interstitial F at the metastable form of the coincidence interface of C54 TiSi2(001) with N-terminated TiN(111), interfacial area of 1.38 nm² per solute, 7:19 surface-cell matching, rotated 4.2°, strains of -3.1% and -3.6% applied to TiN, a the shortest and c the longest lattice axis by DFT (r2SCAN) (remark: not checked against measurements; an idealized interface, with no sites tried inside the TiN; the clean interface may be only metastable) -> E$_{seg}$ at the most stable site, relative to a bulk TiSi$_2$ interstitial site (negative = bound) -3.04 eV